Computed values

Crystal  Symmetry  System  Theory  Remark  Result  observed
HfRu2Ge  Fm-3m  -  r²SCAN  -  a 6.215 Å; volumetric mass density 12.54 g cm⁻³; mean nearest-neighbour (NN) spacing 2.691 Å  -
MgSe3TeZn3  #6  at the lattice parameters of CdZn3TeSe3  PBEsol  -  lowest optical phonon frequency at Γ (imaginary shown as negative) 50.59 cm-1  -
Ir2Ru  #164  -  r²SCAN  without LO-TO splitting  highest optical phonon frequency at Γ 236 cm-1  -
Ni3C  R-3c  +2% uniaxial strain along [11-20]  HSE06  -  calculated band gap 0.0 eV  -
GeSi5  C2/m  -  LDA  doubtful: it includes the strain energy of another functional's geometry  ΔHf 0.0 eV per atom  -
ordered GaTe0.75Se0.25  #156  -  M08-HX  -  calculated direct band gap 3.497 eV  -
AgCuMn2O4  #187  -  HSE06  not the ground state  average DOS within approximately ±0.2 eV of the Fermi level 0.178 states/eV per atom; electron spin polarization in an energy window around EF 100 %; largest single-site spin moment (m_max) 3.792 Bohr magnetons  -
Cr2SiMoC4  P3m1  on the lattice of Ti2SiMoC4  BLYP  -  total magnetic moment per atom 0.5 Bohr magnetons per atom  -
BeSeTe4Zn4  #160  -  AM05  doubtful: it includes the strain energy of another functional's geometry  ΔHf -0.4 eV per atom  -
Cs2SCl4IBr  I4mm  -  MACE-MPA-0 (machine-learned potential)  -  cell volume per atom 37 Å^3/atom  -
Al3Co2Mn  #65  -  PBEsol  not the ground state  average DOS within approximately ±0.4 eV of the Fermi level 0.824 states/eV per atom; largest single-site spin moment (m_max) 0.747 Bohr magnetons  -
Ga2O3  Pbcn  +1% biaxial strain in the (010) plane  PBEsol  -  calculated band gap 2.3 eV  unstrained Ga2O3 (C2/m): band gap 4.9 eV (bulk)
AgO4Os  #82  -  MACE-MPA-0 (machine-learned potential)  doubtful: it relaxed to a cell whose proportions differ from the given one's by over 8%  elastic modulus C44 8.27 GPa; isotropic Poisson ratio (VRH) 0.352; polycrystalline longitudinal sound velocity 1.989 km s⁻¹; transverse acoustic velocity vT in polycrystalline form 0.949 km s⁻¹; ΘD (elastic) 111.1 K  -
Si2TiV  #10  -  LAK  -  calculated band gap 0.0 eV  -
KScS2  P-3m1  -  PBEsol  -  electron effective mass m* 0.77 m_0  -
Bi2CsF7  #65  +1.5% axial strain along [001] at fixed cross-section  r²SCAN  -  strain energy 1.842 meV/atom; uniaxial stress (+ tensile, − compressive) 1.996 GPa  -
GaMoNi  #107  at the lattice parameters of TaNiGa  optPBE-vdW  -  average DOS within approximately ±0.2 eV of the Fermi level 0.689 states/eV per atom; ⟨vF⟩ 3.503 10⁵ m/s; intraband plasma frequency ωp (isotropic average) 4.532 eV; ħω_p,ab 4.898 eV; free-carrier plasma energy in the c direction 3.691 eV; product of resistivity and electron mean free path, averaged over directions 10.36 10⁻¹⁶ Ω m²  -
Ag3AuIn2La2Mg2  #5  -  BLYP  doubtful  average DOS within approximately ±0.2 eV of the Fermi level 0.661 states/eV per atom  -
AuBaNaSeTe  #3  uniaxially strained by -2.4% along [010]  PBEsol  -  ε(0) 12  -
Fe2NiRe  #123  at p = 2.5 GPa  MACE-MPA-0 (machine-learned potential)  doubtful: it relaxed to a cell whose proportions differ from the given one's by over 8%; without LO-TO splitting  highest optical phonon frequency at Γ 246 cm-1  -
InAl3As2Sb2  Cm  -  PBEsol  -  cell volume per atom 27 Å^3/atom  -
AlAsGa2Sb2  #156  uniaxially strained by +0.75% along [0001]  LAK  -  cell volume per atom 29 Å^3/atom  -
Na3S3SeV  #160  at the lattice parameters of Ag3VS3Se  r²SCAN+SOC  -  calculated direct band gap 2.145 eV  -
BaMg2O3  Immm  -2.25% biaxial strain in the (010) plane  HSEsol  -  calculated band gap 4.6 eV  -
La2YO3  P-3m1  -1.2% biaxial strain in the (0001) plane  r²SCAN  -  out-of-plane strain ε⊥ for the (0001) orientation 1.539 %  -
MoNb2Ta3W6  #71  -  r²SCAN  -  cell volume per atom 17 Å^3/atom  -
ordered Sr0.5Ca0.5Ag  #225  -  HSE06  -  ΔHf -0.2 eV per atom  -
InB4P3As2  R3m  at 6 GPa  HSE06  -  average DOS within approximately ±0.2 eV of the Fermi level 0.108 states/eV per atom  -
Al3As4In3Sb2  #156  -  MACE-MPA-0 (machine-learned potential)  -  bulk modulus B0 54 GPa  -
L12 FePd3  Pm-3m  -  PBEsol  without LO-TO splitting  highest optical phonon frequency at Γ 226 cm-1  -
CdGaNi2  #123  -  r²SCAN  -  calculated band gap 0.0 eV  -
Cd2HgMgS4  #156  -  PET-MAD-S 1.6+D3(BJ) (machine-learned potential)  without LO-TO splitting  highest optical phonon frequency at Γ 364 cm-1  -